MnAgCuAl (F-43m, No. 216) by MACE-MPA-0 (machine-learned potential) → cell volume per atom 15 Å^3/atom
Ag2GaBSe4 (Aem2) by SevenNet-0 (machine-learned potential) → K_0 54 GPa